Formula  Space group  Functional  Remark  ΔE_mix vs. Imma CaSnO₃ and Imma MgSnO₃ [meV/atom]
CaMgSn2O6  Imm2  MACE-MPA-0+D3(BJ) (machine-learned potential)  doubtful: the cell and its end members may not have kept one structure  12.67